Calculated properties

Crystal & System & Functional & Remark & Energy as two hydroxyls less that as the whole molecule [eV] \\
\hline
interstitial H2O (molecular or as 2 OH) in amorphous InGaZnO$_{4}$ quenched at 270 K/ps & at a site beside a void where it rests at charge 0 as two hydroxyls, with O bonded to Zn at 2.00 Å, Zn at 2.06 Å, Ga at 2.11 Å, and O bonded to Zn at 2.06 Å, In at 2.11 Å & HSE06 & a learned potential made the glass; not checked against measurements, and a related check on crystals missed; one site in one model & -0.14 \\